First-principles data

Ba2BiTaO6 [R-3], at 6 GPa by revTPSS → median energy of optical transitions 6.769 eV
SiGeO4 [I-4] by r2SCAN meta-GGA → median energy of optical transitions 12.54 eV
potassium niobate (KNbO3) [Pm-3m] by GGA-PBEsol → median energy of optical transitions 5.069 eV
LuGaCl6 [C2], lattice parameters set to InGaCl6 values by r²SCAN+D3(BJ) → median energy of optical transitions 9.532 eV